Computed values

## wurtzite AlN [P63mc], P on N's site, charge 0, atom: N with 4 Al at 1.90 to 1.91 Å, 4.9 Å from the defect
HSE06 ΔSCF on r2SCAN geometries results
remark: such values missed their lab check
change in nitrogen 1s binding energy from its perfect-crystal value: 0.16 eV

## a 6-atom Rh cluster on Rh(111), lowest heaped or upright form
DFT (PBEsol) results
shortest intracluster Rh–Rh distance: 2.48 angstrom
d_min to surface Rh: 2.46 angstrom
qB(cluster): 0.05 e
total Hirshfeld spin moment of the cluster: 1.5 Bohr magnetons
cluster adhesion energy referenced to the unrelaxed gas-phase cluster in its supported shape (positive means bound): 14.06 eV

## amorphous In-Ga-Zn oxide (In:Ga:Zn = 3:1:2), Zn atom (bonded to 4 O; 3.62 Å from the defect) at an O vacancy (charge +2; the missing O was bonded to 3 In and 1 Zn; nearest metals In at 2.4 Å, In at 2.5 Å, In at 2.6 Å, Zn at 2.8 Å and In at 3.5 Å)
LAK on r2SCAN geometries results
remark: such values missed their lab check; a learned potential made the glass; the sign means little, as η is near 1
⁶⁷Zn quadrupolar coupling constant C_Q: -15.8 MHz

## neutral In atom interacting with a neutral Ba atom in vacuum, lowest-lying state found, central collision (b = 0), energy in the centre-of-mass frame
scalar-relativistic Hartree-Fock results
remark: not checked against measurements
r_min at 1000 eV: 0.743 angstrom
r_min at 3000 eV: 0.533 angstrom

## surface-bound CO on silicon-terminated Mo₅Si₃(110)
detailed balance with unit sticking on optB88-vdW//rev-vdW-DF2 results
remark: the same calculation in rev-vdW-DF2 missed its lab check on binding energies
desorption rate constant at 200 °C, log10(k/s⁻¹): -0.7
desorption rate constant at 300 °C, log10(k/s⁻¹): 2.1
desorption rate constant at 400 °C, log10(k/s⁻¹): 4.1

## C₂H₄ adlayer on the Si-terminated RhSi(011) surface (MnP-type structure, axes b < a < c), cell cross-section 1.58 nm^2
rev-vdW-DF2 results
remark: not checked against measurements; lies above a mixture of thinner and denser layers in rev-vdW-DF2
ΔE_ads per adsorbate (mean, 1.9 nm^-2, negative = exothermic): -1.01 eV
ΔE_ads per adsorbate (mean, 2.5 nm^-2, negative = exothermic): -0.95 eV
ΔE_ads per adsorbate (mean, 3.8 nm^-2, negative = exothermic): -0.95 eV

## gas-phase cleavage of the parent ion SnF(OH)⁺ into the fragment ion Sn(OH)⁺ and atomic F
ωB97M-V//ωB97X-D3(BJ) results
remark: not checked against measurements
fragmentation energy at 0 K: 1.77 eV

## CH adlayer on the N-terminated ε-TaN(101̄1) surface, cell cross-section 1.12 nm^2
rev-vdW-DF2 results
remark: not checked against measurements
E_f per adsorbate at 10.7 nm⁻² (average, referenced to CH₄(g) and H₂(g)): 1.75 eV

## amorphous InGaZnO4 with 6.9 OH per nm², reaction O-H* + HfCl4 → O-HfCl3* + HCl at a full inhibitor layer of (dimethylamino)trimethylsilane (bound by SiMe3(NMe2) + H* → SiC3H9* + C2H7N; 3.4 per nm²), less one molecule per cell,, 1.16 nm² cell, gas at 10 Pa
transition-state theory on optB88-vdW//r2SCAN+rVV10 results
remark: not checked against measurements; from a constrained structure, not a true saddle; one patch of a glass that a learned potential made; the rate leaves out the wait in a deeper state, so may be far too fast; the slab has a lower form; the top may be a constrained point on the way into the layer; with estimated vibrations
lg(k/s⁻¹) for the reaction starting from the adsorbed state, 250 °C: 8.5

## GeH₄ over a complete fcc-hollow H adlayer on Ru(0001), intact molecule, surface coverage 0.99 nm^-2
r2SCAN+rVV10 results
shortest nonbonded Ge···Ru distance between adsorbate Ge and surface Ru: 4.32 angstrom
largest Δd(Ge-H) on adsorption: 0.003 angstrom

## [NiF(OH)(H₂O)₄] in aqueous solution, oct., spin mult. 3
B3LYP-D4/C-PCM with no outer waters results
O–H bond length of the H with the most positive partial charge: 0.971 angstrom
zero-point vibrational energy (ZPVE): 290.0 kJ mol⁻¹
Ni coordination number: 6

## 4H-carborundum [P6₃mc], Siᵢ defect, total spin moment of 1 μB in the +3 charge state and 0 μB in the +2 charge state
HISS results
remark: one charge is never the lowest (negative U); this method missed its lab check
E(+3/+2) - E_VBM: 1.20 eV
E_CBM - E(+3/+2): 2.49 eV